Computed values

1. ZrS2/W0.75Mo0.25S2 vdW heterojunction: r2SCAN+rVV10 with HSE06 band edges conduction band offset (ZrS2 relative to W0.75Mo0.25S2) -1.06 eV
2. AlSb on amorphous Al2O3: r2SCAN (remark: a learned potential made the glass) work function of the metal surface exposed by separating the interface 4.19 eV, unrelaxed work of separation 1.52 J m-2
3. orthorhombic Ba-Mg-Zn compound BaMg5Zn2 (space group Immm, No. 71), (103)-oriented surface: r2SCAN workfunction 3.35 eV
4. tetragonal GeO2(100)/tetragonal LaCuOS(001) stack: r2SCAN+rVV10 interfacial work of separation 0.583 J m-2, shortest nearest-neighbour distance across the interface 2.06 angstrom, dipole potential step across the interface 0.716 eV
5. cubic TiC(100)/tetragonal CuPN2(101) stack: r2SCAN+rVV10 shortest nearest-neighbour distance across the interface 1.43 angstrom, dipole potential step across the interface -0.345 eV
6. AlTa electrode on a-Al2O3: r2SCAN (remark: a learned potential made the glass) work function of the metal surface exposed by separating the interface 4.24 eV, unrelaxed work of separation 1.75 J m-2
7. tetragonal HfSiS(001)/cubic Cu(110) stack, fit 4: r2SCAN+rVV10 interfacial work of separation 1.45 J m-2, shortest nearest-neighbour distance across the interface 2.19 angstrom, contact potential 0.134 eV
8. TiN(001) on fluorite-type CeO2(111): r2SCAN+rVV10 interface spacing 1.98 angstrom